Simulation summary

formula, symmetry, method, net magnetization [Bohr magnetons per atom]
TiNiCu, I4mm, r2SCAN+rVV10, 0.00
CuAlTe₂, "P4̄m2, no. 115", DFT-HSE06, 0.00
Li₂MgZnN₂, "R3m, no. 160", r2SCAN+rVV10, 0.00
tetragonal LiYO2, I41/amd, DFT-PBEsol, 0.00
RbAc₂CuSeS₃, "Cmcm, no. 63", DFT-r2SCAN, 0.00
Cs2PbGeI6, Fm-3m, r2SCAN+rVV10, 0.00
Li2ZrN2, P-3m1, DFT-r2SCAN, 0.00
KNaB₂O₄, "C2, no. 5", DFT-r2SCAN, 0.00
SiPCl, "Pnnm, no. 58", r2SCAN+D4, 0.00
Cs₃Pt₂Ge₂Br, "Cmcm, no. 63", r2SCAN+rVV10, 0.00
Ag₂SbTe₃, "P3̄m1, no. 164", r2SCAN+rVV10, 0.00
RhSbTe, "Pca2₁, no. 29", DFT-r2SCAN, 0.00
Ti₂PNCl₂, "P3̄m1, no. 164", optB86b-vdW, 0.00
pyrite-type FeSe₂, -, DFT-r2SCAN, 0.00
CaCoN, "P4₂/mmc, no. 131", DFT-r2SCAN, 0.00
LiLa2Mg3, P63/mmc, DFT-r2SCAN, 0.00
KNbCl₆, "R3, no. 146", r2SCAN+rVV10, 0.00
CaAu₂Si₂, "I4/mmm, no. 139", DFT-r2SCAN, 0.00
K₂AgBi, "Cmcm, no. 63", DFT-PBEsol, 0.00
K₂Li₂GeSe₄, "C222, no. 21", DFT-r2SCAN, 0.00
YCuOSe, R-3m, DFT (LDA), 0.00
Pt₂CuSi₆, "I4/mmm, no. 139", DFT-r2SCAN, 0.00
CdZn(SCN)₄, "I4̄, no. 82", DFT-r2SCAN, 0.00
PdSe2Br6, C2/m, rev-vdW-DF2, 0.00